Calculations on the gas-phase reaction InCl2(OMe) → InCl2 + OMe with a collision-limit estimate on r²SCAN-D4//PBE0-D3(BJ) (remark: not checked against measurements) yield a log10 of an upper bound on the high-pressure rate constant in s⁻¹ (200 °C) of -10.0, a log10 of an upper bound on the high-pressure rate constant in s⁻¹ (300 °C) of -5.0 and a log10 of an upper bound on the high-pressure rate constant in s⁻¹ (400 °C) of -1.5.
With a collision-limit estimate on CCSD(T)//PBE0-D3(BJ), we obtain for the gas-phase reaction TePhCl → TeCl + Ph (remark: not checked against measurements; spin-orbit coupling is treated only roughly) a log10 of an upper bound on the high-pressure rate constant in s⁻¹ (200 °C) of -11.4, a log10 of an upper bound on the high-pressure rate constant in s⁻¹ (300 °C) of -6.2 and a log10 of an upper bound on the high-pressure rate constant in s⁻¹ (400 °C) of -2.6.